DFT results

crystal & symmetry & case & functional & remark & result \\
\hline
cubic Li-Ti-Ir-Sn compound LiTiIrSn & F-43m & - & r2SCAN & - & lowest optical phonon at the zone centre (negative if imaginary) 168.7 cm⁻¹; mean electronic relative permittivity 17.78; long-wavelength refractive index (mean over directions) 4.216; birefringence (extraordinary less ordinary index) 0.000 \\
monoclinic Al4SbP3 & P21 & - & HSE06 & - & lowest optical phonon at the zone centre (negative if imaginary) 84.53 cm⁻¹ \\
monoclinic Pt2Te2SeS & Pm & - & HSE06 & doubtful: it includes the strain energy of another functional's geometry & formation energy -0.43 eV per atom \\
3R-NbSe2 & - & - & optPBE-vdW & - & lowest optical phonon at the zone centre (negative if imaginary) 124.5 cm⁻¹ \\
trigonal Ni2In2Sb (nickel indium antimonide) & P-3m1 & using the Au2In2Sb cell parameters & LDA & - & density of states within about 0.2 eV of the Fermi level 0.617 states/eV per atom \\
tetragonal RaAuOF & P4/nmm & - & LDA & - & lowest optical phonon at the zone centre (negative if imaginary) -215.4 cm⁻¹ \\
trigonal BaMgAsH & P3m1 & using the BaMgSbH cell parameters & HSE06 & - & theoretical band gap 2.07 eV \\
orthorhombic NaBiHf2O6 (sodium bismuth hafnium oxide) & Imm2 & uniaxial strain ε = -2% along [001] & HSE06 & - & volume 13.1 Å³ per atom \\